Compound & Space group & System & Theory & Magnetization M [Bohr magnetons per atom] & experiment \\
\hline
CeCo2P2 & I4/mmm & - & DFT (PBEsol) & 0.2 & - \\
K2CoF2Br2 & C2/m & +1% biaxial strain in the (001) plane & r2SCAN+rVV10 & 0.4 & - \\
CePdAs (cerium palladium arsenide) & P6₃/mmc & - & DFT-LDA & 0.3 & - \\
Ca₂CoO₃ (calcium cobalt oxide) & P3̄m1 & with the lattice vectors of Ca₂MnO₃ & DFT (PBEsol) & 0.5 & - \\
CaOsO₄ (calcium osmium oxide) & I4₁/a & - & r2SCAN+rVV10 & 0.0 & - \\
Cs₂VI₃F & Immm & under uniaxial strain of +1% in the [010] direction & DFT (r2SCAN) & 0.4 & - \\
rhombohedral LaFeO₃ & R3̄c & pressure: 2.5 GPa & DFT (r2SCAN) & 1.0 & LaFeO3 (orthorhombic perovskite, Pnma) at ambient pressure: saturation moment per atom 0.0088 μB (single crystal, in a saturating field, weak ferromagnetic moment of canted antiferromagnet, bulk) \\
Mo3Rh2Co & P-6m2 & at 2 GPa & DFT (PBEsol) & 0.1 & - \\